Simulation summary

According to hybrid DFT (HSE06), MnSn2I6 [P-31m] has a calculated layer band gap of 2.86 eV.

At the hybrid DFT (HSE06) level, YVSe2S2 [P-1] shows a calculated layer band gap of 2.03 eV.

According to r²SCAN+rVV10, InTe2Se [P21/m] has a calculated layer band gap of 0.00 eV.

According to r²SCAN+rVV10, Nb2WSe2S4 [Cm] has a calculated layer band gap of 0.00 eV.

At the hybrid DFT (HSE06) level, HfTeS [P3m1] shows a calculated layer band gap of 0.46 eV.

According to hybrid DFT (HSE06), Ho(OH)2Cl [P21/m] (remark: 4f levels left out) has a calculated layer band gap of 5.83 eV.

At the r²SCAN+rVV10 level, AsP [P-3m1] shows a calculated layer band gap of 2.16 eV and a calculated layer least direct gap of 2.43 eV.

According to hybrid DFT (HSE06), SbPS [P1] has a calculated layer band gap of 2.17 eV.

At the r²SCAN+rVV10 level, In2Te5 (diindium pentatelluride) [C2/c] shows a calculated layer band gap of 1.35 eV, a calculated layer least direct gap of 1.59 eV and a calculated layer band gap with spin-orbit coupling of 1.29 eV.

At the hybrid DFT (HSE06) level, Tl2O [R-3m] shows a calculated layer band gap of 1.37 eV.

At the hybrid DFT (HSE06) level, IrSbS4 [C2/m] shows a calculated layer band gap of 2.05 eV.

At the r²SCAN+rVV10 level, Ca3Bi2Te6 [R-3m] shows a calculated layer band gap of 1.72 eV, a calculated layer least direct gap of 1.75 eV and a calculated layer band gap with spin-orbit coupling of 0.60 eV.

According to hybrid DFT (HSE06), PtSeS [P21/m] has a calculated layer band gap of 2.29 eV.

At the hybrid DFT (HSE06) level, GdSbBr6 [C2] shows a calculated layer band gap of 4.10 eV.

At the hybrid DFT (HSE06) level, MgCo5MnO12 [P1] shows a calculated layer band gap of 2.65 eV.

According to hybrid DFT (HSE06), Ag2WSe4 [I-42m] has a calculated layer band gap of 1.87 eV.

According to hybrid DFT (HSE06), Pb9TiO11 [P4] has a calculated layer band gap of 3.82 eV.

At the hybrid DFT (HSE06) level, WNCl3 (tungsten nitride trichloride) [P-1] shows a calculated layer band gap of 2.91 eV.

At the hybrid DFT (HSE06) level, CoC4N2H4Cl2 [Cmmm] shows a calculated layer band gap of 2.76 eV.

According to r²SCAN+rVV10, La2SiAt2 [P-3m1] has a calculated layer band gap of 0.52 eV, a calculated layer least direct gap of 0.53 eV and a calculated layer band gap with spin-orbit coupling of 0.31 eV.

At the r²SCAN+rVV10 level, AgSbO(SeO3)2 [Cmcm] shows a calculated layer band gap of 2.29 eV, a calculated layer least direct gap of 2.41 eV and a calculated layer band gap with spin-orbit coupling of 2.25 eV.

At the r²SCAN+rVV10 level, NbS2Br2 [P-1] shows a calculated layer band gap of 1.87 eV and a calculated layer least direct gap of 1.89 eV.

At the hybrid DFT (HSE06) level, BiSbOS2 [P4/nmm] shows a calculated layer band gap of 0.67 eV.

At the hybrid DFT (HSE06) level, GaRhF6 [C2/m] shows a calculated layer band gap of 4.14 eV.